| Formula | Method | Remark | Result |
|---|---|---|---|
| junction between InSb0.0625As0.9375 and AlSb0.8125As0.1875, (110) orientation, at the in-plane lattice constant of InAs | HSE06+SOC | - | conduction band offset ΔEc (positive if lower in InSb0.0625As0.9375) 1.298 eV; valence band offset ΔEv (positive if lower in AlSb0.8125As0.1875) -0.022 eV; calculated band gap Eg of InSb0.0625As0.9375 0.221 eV; calculated band gap Eg of AlSb0.8125As0.1875 1.496 eV |
| magnesium germanium arsenide (001)/cubic copper(I) iodide (100) junction | r2SCAN+rVV10 | not checked against measurements | valence band offset ΔEv (positive if lower in CuI) -0.98 eV; conduction band offset ΔEc (positive if lower in CuI) -1.30 eV |
| strontium/AlGaSb2(110) contact | DFT (r2SCAN) | - | interfacial energy γ -2.20 J m⁻² |
| Pmmn Ag3Sn(100) on P63mc InN(10-10) | r2SCAN+rVV10 with HSE06 band edges | this method failed a lab check: a barrier's change between two metals on one substrate | n-SBH -0.53 eV; p-SBH 1.21 eV |
| amorphous Al0.7Zr0.3O1.41N0.16 on GaN | r2SCAN with hybrid band edges | a learned potential made the glass; this method failed a lab check: barrier for electrons | conduction band offset (Al0.7Zr0.3O1.41N0.16 relative to GaN) 2.114 eV |
| C49-structured hafnium disilicide (111)/titanium nitride (001) interface | r2SCAN+rVV10 | - | reversible work per unit area to separate the interface into two free surfaces 1.46 J m⁻²; work of adhesion (lesser of the work of separation and twice the metal surface energy) 1.46 J m⁻²; contact angle 100 degrees; interface distance d_int 1.87 Å |
| platinum dialuminide/β-Ga2O3(001) contact | r2SCAN with HSE06 band edges | this method failed its lab check | n-SBH -0.02 eV; p-SBH 4.20 eV |
| film of Ag3Sn(100) on InGaAs2(100) [zincblende (110)] | r2SCAN+rVV10 | this method failed a lab check: work of separation | work per unit area to separate the interface into two free surfaces 0.96 J m⁻² |